crystal, space group, case, theory, remark, result
baddeleyite (O2Zr), -, "Sr_Zr-Ta_Zr complex, charge 0, spin 1/2, about C1 symmetry, nucleus: Zr with 7 O at 2.03 to 2.47 Å, 2.04 Å from the atom with the most spin", HSE06, this charge is never the stable one; the isotropic part lacks core polarization, axial ⁹¹Zr hyperfine coupling b (A∥ = a + 2b) 0.79 MHz
"Si0.5Ge0.5(100)-(2×1), with one H on each dimer atom", -, "recoil ejection of SiH from the surface, kick along the outward normal to the group SiH as a whole, which has 2 Si-Ge and 1 Si-Si bonds to the surface and whose Si lies 1.50 Å below the highest atom, 1.22 nm² cell at 0 K", r²SCAN+rVV10 on r²SCAN geometries, not checked against measurements, frozen-atom removal energy (to take neutral SiH far away with every atom frozen) 6.92 eV
Al2Pt, "Fm-3m, no. 225", "Na_Pt, Δμi ≤ 0 and vacancy E_f ≥ 0 as the only bounds on the rich limits, no limits from other compounds", RPBE on r²SCAN geometries, not checked against measurements, "solution energy (Pt-rich, Na from bulk Na) 4.45 eV; solution energy (Al-rich, Na from bulk Na) 1.81 eV"
the aqueous cleavage of the Si-O bond of Si(OH)2-O in the ring Si(OH)2O(SiH2O)2 (a cluster model of strained SiO2) by H2PO4⁻, -, "3 further explicit waters, etchant at 1 mol/L, associative path", r²SCAN-D4/SMD//B3LYP-D4, this method missed its lab check, "Gibbs energy of the reactant complex relative to the separated reactants (25 °C) 4.2 kJ/mol; Gibbs energy of the first transition state relative to the separated reactants (Si-O forms, 25 °C) 32.7 kJ/mol; Gibbs energy of the intermediate relative to the separated reactants (adduct, 25 °C) 28.8 kJ/mol; Gibbs energy of the second transition state relative to the separated reactants (Si-O breaks and H transfer, 25 °C) 50.3 kJ/mol; Gibbs energy of the product complex relative to the separated reactants (25 °C) -12.1 kJ/mol"
tetragonal O3SrTi, "I4/mcm, no. 140", "Rh_Ti, total magnetic moment 2 μB for q = +1 and 1 μB for q = 0", HISS + one-dimensional multiphonon theory with HSE06 coupling, "depends on the cell's size; may include a distortion of the host itself; from an extrapolated curve; other routes probably dominate; such values missed their lab check badly, and real capture can be far faster", direct multiphonon capture cross-section at 300 K (electron capture at charge +1) 3e-24 cm²
a Ga vacancy near the interface of Al2SiO5 on GaN(0001), -, "4.1 Å into the GaN from interface 2, the N face, (000-1), of GaN against Al2SiO5, at a site bonded to 4 N, Fermi level at the VBM of GaN, against α-Ga", r2SCAN, one site in one model; a nearby site is lower; a lower state of another sort isn't counted; not checked against measurements, formation energy (charge -3) 11.71 eV
solid Al3(C6H18PSi2)3H6 (C6H18PSi2 has SMILES C[Si](C)(C)[P-][Si](C)(C)C), -, "molecular crystal, space group P63", rev-vdW-DF2, -, mean Al-P bond length 2.427 Å; shortest intermolecular C-H contact 2.77 Å; shortest intermolecular H-H contact 2.33 Å; shortest intermolecular C-C contact 3.59 Å
W on Hf's site near the interface of amorphous HfO2 on monolayer WS2, -, "2.2 Å into the amorphous HfO2 from interface 1, at a site bonded to 7 O", r²SCAN+rVV10, one site in one model; shallow levels aren't counted; its depth differs with its charge, stable charge with the Fermi level at the VBM of monolayer WS2 2 e; stable charge with the Fermi level at the CBM of monolayer WS2 1 e
C on Si's site with added F near the interface of nitrided SiO2 on the polar faces of 4H-SiC, -, "interface 1 of nitrided SiO2 on Si-face 4H-SiC (0001), 5.8 Å into the 4H-SiC", HSE06, one site in one model; not checked against measurements, binding energy (positive if bound) relative to a free F atom (charge +1 before and after) 1.50 eV; binding energy (positive if bound) relative to a free F atom (charge 0 before and after) -0.64 eV; binding energy (positive if bound) relative to a free F atom (charge -1 before and after) 1.20 eV; binding energy (positive if bound) relative to a free F atom (Fermi level at the VBM of 4H-SiC) 1.40 eV; binding energy (positive if bound) relative to a free F atom (Fermi level at mid-gap of 4H-SiC) -0.17 eV; binding energy (positive if bound) relative to a free F atom (Fermi level at the CBM of 4H-SiC) 0.85 eV
α-cristobalite SiO2(101) with 4.9 single silanols per nm², -, "surface O atom (bonded to H and Si, and to In of the adsorbate; level with the adsorbate-free surface's top heavy atom) beside the adsorbed product of the step O-InEt2* + O3 → O-InEt(OOOEt)* (earlier: InEt3 binds at O-H and loses Et as C2H6), coverage 0.61 per nm²", r²SCAN+rVV10, the product may have lower forms, bond length O-H 0.97 Å; bond length O-Si 1.66 Å; bond length O-In (to the adsorbate) 2.37 Å
zinc-blende SZn, "F-43m, no. 216", "Co_Zn, total magnetic moment 3 μB for q = 0 and 2 μB for q = -1", DD-r²SCAN, such values missed their lab check, emission width at 0 K (electron capture at charge 0) 0.19 eV; emission width at 0 K (hole capture at charge -1) 0.21 eV
"initially bare W(100), after adsorbing 30.0 F per nm²", -, "removal of one surface atom as WF4(g), 0.80 nm² cell", r²SCAN+rVV10, "not checked against measurements; a rebuilt layer, which a real surface needn't reach; an upper bound; r2SCAN+rVV10's magnetism here may be an artefact", "removal energy (at the easiest site found, with any ligands taken from the surface) 3.98 eV"
MgO, Fm-3m, "N on O's site next to a vacancy of O, charge +2, spin 1/2, about C2 symmetry, nucleus: Mg with 4 O at 1.96 to 2.09 Å and 1 N at 2.07 Å, 2.07 Å from the atom with the most spin, mean of 2 alike", r²SCAN on HSE06 geometries, the isotropic part lacks core polarization, isotropic ²⁵Mg hyperfine coupling a 4.37 MHz; axial ²⁵Mg hyperfine coupling b (A∥ = a + 2b) -0.20 MHz
AlAs, -, "Si_Al-V_Al complex, charge -2, atom: Si with 4 As at 2.33 to 2.42 Å, part of the defect", PBEsol ΔSCF on r²SCAN geometries, such values missed their lab check; one k-point can split like atoms by about 0.3 eV; the frozen core may make Si's shifts 10 to 20% too large, core-level Si 2p binding-energy shift (relative to Si on Al's site at charge +1) -1.04 eV
gaseous CH3Cl, -, name: chloromethane, G0W0@ωB97X-D3(BJ)//ωB97X-D3(BJ), not checked against measurements, "binding energy of occupied level 4 (counted from the highest, with levels of like energy grouped) 22.3 eV; binding energy of occupied level 5 (counted from the highest, with levels of like energy grouped) 26.8 eV"
OZn, -, "F_O-H_i complex, total magnetic moment 1 μB for q = +1 and 0 μB for q = 0", HISS, "one charge is never the lowest (negative U); the pair isn't bound at some charges; one vibration describes it poorly; from an extrapolated curve; such barriers missed their lab check, and real ones can be far lower", classical capture barrier from the configuration-coordinate curves (hole capture at charge 0) 0.00 eV
bare Cu(111), -, "surface Cu atom (bonded to 9 Cu, and to Cl of the adsorbate; 0.1 Å above the adsorbate-free surface's top heavy atom; one of 6 alike) beside the adsorbed product of the step SiH2Cl* → SiH2* + Cl* (earlier: SiH2Cl2 dissociates at its bond to Cl), coverage 1.14 per nm²", r²SCAN+rVV10, the product may have lower forms, shortest bond length Cu-Cu 2.47 Å; longest bond length Cu-Cu 2.58 Å; bond length Cu-Cl (to the adsorbate) 2.39 Å
Mo, "Im-3m, no. 229", "interstitial-substitutional O-P pair (P on the Mo site), supercell with 108 lattice sites", PBEsol on rescaled r²SCAN geometries, "not checked against measurements; the interaction reaches far, so further shells and periodic images may matter; only an order of magnitude, with no vibrational entropy", "log10 of the equilibrium pairing constant (the pairs' concentration over the product of the lone atoms', all per host atom, in dilute solution at 100 °C) 10.7; log10 of the equilibrium pairing constant (the pairs' concentration over the product of the lone atoms', all per host atom, in dilute solution at 400 °C) 6.1"
monoclinic HfO2, "P2_1/c, no. 14", "Zr_Hf, zero net charge", PBEsol (partly with r²SCAN force constants) + T-matrix, not checked against measurements; the host's anharmonic force constants fit less well than usual, "lowest resonant phonon-scattering frequency (sharp or broad, from the scattering phase shifts) 6.3 THz"
"monolayer of MoS2, then modified (S replaced by F: 2.9 per nm²)", -, "recoil ejection of MoF from the surface, kick along the outward normal to the group MoF as a whole with ligands that it shared with its neighbours, which has 3 Mo-S, 2 Mo-F and 1 F-Mo bonds to the surface and whose Mo lies 1.51 Å below the highest atom, 1.40 nm² cell at 0 K, one trajectory after a recoil of 11.29 eV, the departing fragment being the kicked atoms with any ligands that hung on them, less any that have broken away", r²SCAN molecular dynamics, -, greatest force pulling the departing fragment back 9.92 eV/Å; rise of the departing fragment at the greatest force 0.56 Å
a-In–Ga–Zn–O with cation ratio In:Ga:Zn = 3:2:1, -, "O atom (bonded to 4 In; 3.26 Å from the defect) at an O vacancy with one H 2.4 Å away (charge -1; as H on metal; the missing O was bonded to 1 In, 1 Ga and 2 Zn; the metals nearest to the vacant site are In at 1.7 Å, In at 1.9 Å, Ga at 2.5 Å, In at 2.5 Å and In at 3.4 Å)", HSE06 on r²SCAN geometries, "such values missed their lab check; a learned potential made the glass; it may ionize in a larger cell; metals trap two of the electrons, and in HSE06 such forms are almost never as stable as charge +1", quadrupole coupling C_Q of ¹⁷O -1.97 MHz
free-standing (001) slab of antipolar orthorhombic (Pbca) ZrO2 with 6 cation layers, -, "bare slab with 1 Sr replacing surface-layer Zr and 1 oxygen vacancy per 53 Å² in-plane cell, indices in the 10.1 × 5.3 × 5.1 Å basis", one-shot HSE06 on r²SCAN+rVV10 orbitals and geometries, not checked against measurements; the k-mesh can miss a band edge, ionisation energy (face near the dopants) 7.13 eV; ionisation energy (far face) 7.73 eV; electron affinity (face near the dopants) 2.06 eV; electron affinity (far face) 2.66 eV; calculated band gap (counting any surface states) 5.1 eV
interstitial O near the a-Al2O3/a-InGaZnO4 interface, -, "a-InGaZnO4, 0.5 Å from interface 2, bonding 1 O + 1 Zn (charge +2) / 1 Al + 2 In + 1 Zn (charge -2)", TASK, one site in one model; not converged with the cell's size; the same calculation in HSE06 missed its lab check, effective correlation energy U (charge +1) 1.37 eV
4H-SiC, P63mc, "Al on Si's site next to vanadium (V, which isn't a vacancy) on Si's site, 4H polytype, charge 0, on the Si site with 4 C at 1.89 to 1.90 Å and the Si site with 4 C at 1.88 to 1.89 Å, atom: C with 1 V at 1.88 Å, 2 Si at 1.88 Å and 1 Al at 2.03 Å, 1.9 Å from the defect", PBEsol ΔSCF on r²SCAN geometries, such values missed their lab check, core-level C 1s binding-energy shift (relative to the same site in the perfect crystal) -0.31 eV; core-level C 1s binding-energy shift (relative to the mean over C's sites in the perfect crystal) -0.29 eV